Computed values

gaseous Hf(SiH3)(NMe2)3, name: tris(dimethylamido)(silyl)hafnium; G0W0@ωB97X-D3(BJ)//ωB97X-D3(BJ) (remark: not checked against measurements); binding energy of occupied level 13, counted from the highest, with levels of like energy grouped: 20.0 eV; binding energy of occupied level 14, counted from the highest, with levels of like energy grouped: 23.0 eV; binding energy of occupied level 15, counted from the highest, with levels of like energy grouped: 27.2 eV; binding energy of occupied level 16, counted from the highest, with levels of like energy grouped: 39.2 eV
gaseous WO2(NMe2)2, name: bis(dimethylamido)dioxotungsten; G0W0@ωB97X-D3(BJ)//ωB97X-D3(BJ) (remark: not checked against measurements); binding energy of occupied level 13, counted from the highest, with levels of like energy grouped: 15.8 eV; binding energy of occupied level 14, counted from the highest, with levels of like energy grouped: 16.0 eV; binding energy of occupied level 15, counted from the highest, with levels of like energy grouped: 16.4 eV; binding energy of occupied level 16, counted from the highest, with levels of like energy grouped: 20.6 eV; binding energy of occupied level 17, counted from the highest, with levels of like energy grouped: 23.4 eV; binding energy of occupied level 18, counted from the highest, with levels of like energy grouped: 27.0 eV
gaseous CF2BrCF2Br, name: 1,2-dibromotetrafluoroethane; G0W0@ωB97X-D3(BJ)//ωB97X-D3(BJ); binding energy of occupied level 13, counted from the highest, with levels of like energy grouped: 19.3 eV; binding energy of occupied level 14, counted from the highest, with levels of like energy grouped: 19.8 eV
gaseous CF3C≡CF, name: tetrafluoropropyne; G0W0@ωB97X-D3(BJ)//ωB97X-D3(BJ) (remark: not checked against measurements); binding energy of occupied level 13, counted from the highest, with levels of like energy grouped: 41.2 eV; binding energy of occupied level 14, counted from the highest, with levels of like energy grouped: 41.3 eV
gaseous MoF3Cl, name: chlorotrifluoromolybdenum; G0W0@ωB97X-D3(BJ)//ωB97X-D3(BJ) (remark: not checked against measurements); binding energy of occupied level 13, counted from the highest, with levels of like energy grouped: 37.0 eV
gaseous Hf(NMe2)2, name: bis(dimethylamido)hafnium; G0W0@ωB97X-D3(BJ)//ωB97X-D3(BJ) (remark: not checked against measurements); binding energy of occupied level 13, counted from the highest, with levels of like energy grouped: 22.9 eV; binding energy of occupied level 14, counted from the highest, with levels of like energy grouped: 27.2 eV